First-principles data

[r²SCAN] cubic PbTiO3 (Pm-3m), (2 1 0) face: specific surface energy = 0.84 J/m^2